Simulation summary

According to r²SCAN, InAl3O6 (R3) has a formation energy of -2.88 eV per atom.
According to GGA-PBEsol, W2Ni2CS (Pmn21) (remark: doubtful: it includes the strain energy of another functional's geometry) has a formation energy of 0.15 eV per atom.
At the r²SCAN level, TiHfPb2O6 (P4/mmm, No. 123) (remark: doubtful: it includes the strain energy of another functional's geometry) shows a formation energy of -2.70 eV per atom.
At the GGA-PBEsol level, Ga2InN2As (Cm, No. 8) shows a formation energy of -0.19 eV per atom.
According to PET-OMat-S (machine-learned potential), PbNiTh (P-62m, No. 189) has a formation energy of -0.37 eV per atom.
At the MACE-MPA-0 (machine-learned potential) level, SnGe2C (P3m1) (remark: doubtful: it includes the strain energy of another functional's geometry) shows a formation energy of 0.48 eV per atom.
According to LDA, Sn2VMoSe8 (Pm, No. 6) (remark: doubtful: it includes the strain energy of another functional's geometry) has a formation energy of -0.45 eV per atom.
According to GGA-PBEsol, MnKNaF4 (I4mm, No. 107) has a formation energy of -2.45 eV per atom.
At the PET-MAD-S 1.6 (machine-learned potential) level, SnCuInAg (Pm, No. 6) shows a formation energy of 0.06 eV per atom.
According to PET-OMat-S (machine-learned potential), AlNb4C3 (P63/mmc, No. 194) has a formation energy of -0.55 eV per atom.
According to r2SCAN+rVV10, W2S3Te (Pmc21, No. 26) (remark: doubtful: it includes the strain energy of another functional's geometry) has a formation energy of -0.71 eV per atom.
According to rev-vdW-DF2, Al2GaIn3N6 (Cm, No. 8) (remark: doubtful: it includes the strain energy of another functional's geometry) has a formation energy of -0.57 eV per atom.
At the LDA level, InSc3Al2N6 (Cm) (remark: doubtful: it includes the strain energy of another functional's geometry) shows a formation energy of -1.62 eV per atom.
At the MACE-MPA-0+D3(BJ) (machine-learned potential) level, AgCuAl2Se4 (I-4) shows a formation energy of -0.58 eV per atom.
According to LDA, Zr3Ge3N8 (R3, No. 146) (remark: doubtful: it includes the strain energy of another functional's geometry) has a formation energy of -1.11 eV per atom.
At the r2SCAN+rVV10 level, In5P4As (I-4, No. 82) (remark: doubtful: it includes the strain energy of another functional's geometry) shows a formation energy of -0.34 eV per atom.
According to RPBE, Be2Li2CSe (P4mm, No. 99) (remark: doubtful: it includes the strain energy of another functional's geometry) has a formation energy of -0.26 eV per atom.
At the PBE+D3(BJ) level, NiPtTe2 (R3m, No. 160) shows a formation energy of -0.23 eV per atom.
At the LDA level, Al2YSc3N6 (C2/m, No. 12) (remark: doubtful: it includes the strain energy of another functional's geometry) shows a formation energy of -1.94 eV per atom.
At the r2SCAN+D3(BJ) level, Al2AsSb (F-43m, No. 216) (remark: doubtful: it includes the strain energy of another functional's geometry) shows a formation energy of -0.36 eV per atom.
According to WC, InGaPAs (R3m) (remark: doubtful: it includes the strain energy of another functional's geometry) has a formation energy of -0.27 eV per atom.
According to AM05, Pt3Al4 (C2/m) (remark: doubtful: it includes the strain energy of another functional's geometry) has a formation energy of -0.85 eV per atom.
According to optB88-vdW, cadmoindite (In2CdS4) has a formation energy of -0.79 eV per atom.
At the GGA-PBEsol level, ZnMgO2 (P4mm, No. 99) shows a formation energy of -2.11 eV per atom.
According to SevenNet-0 (machine-learned potential), Sn3Mg (Cmmm, No. 65) has a formation energy of -0.03 eV per atom.
According to optB88-vdW, InGa3O6 (R3) (remark: doubtful: it includes the strain energy of another functional's geometry) has a formation energy of -1.90 eV per atom.
According to GGA-PBEsol, Al2GaB3P6 (P3m1, No. 156) has a formation energy of -0.20 eV per atom.
At the GGA-PBEsol level, CsLiPb2Br6 (P4/mmm) shows a formation energy of -1.17 eV per atom.
At the r²SCAN level, Ga2Al2P3As (Amm2) (remark: doubtful: it includes the strain energy of another functional's geometry) shows a formation energy of -0.60 eV per atom.
According to SCAN, GeBiSbS4 (I-4m2, No. 119) (remark: doubtful: it includes the strain energy of another functional's geometry) has a formation energy of -0.16 eV per atom.
According to MACE-MPA-0+D3(BJ) (machine-learned potential), AuSO3 (P21/m, No. 11) has a formation energy of -0.59 eV per atom.
At the GGA-PBE level, Sn2CdCuO4 (Amm2, No. 38) shows a formation energy of -0.88 eV per atom.